At the Boltzmann equation in r2SCAN, with Mg's mass set to 112.4 level, magnesium polonide (F$\bar{4}$3m) (temperature: 300, mass of: Mg, mass: 112.4) shows a mean lattice thermal conductivity at 300 K by the Boltzmann equation in r2SCAN, with one element's mass changed of 7.59 W/(m K), a lattice thermal conductivity in its best direction at 300 K by the Boltzmann equation in r2SCAN, with one element's mass changed of 7.59 W/(m K), a lattice thermal conductivity in its worst direction at 300 K by the Boltzmann equation in r2SCAN, with one element's mass changed of 7.59 W/(m K), a ratio of the best direction's lattice thermal conductivity to the worst's at 300 K by the Boltzmann equation in r2SCAN, with one element's mass changed of 1.00, a mean lattice thermal conductivity with one isotope of each element at 300 K by the Boltzmann equation in r2SCAN, with one element's mass changed of 7.76 W/(m K) and a mean width of the phonons, as a share of their frequency, at 300 K by the Boltzmann equation in r2SCAN, with one element's mass changed of 1.4 %.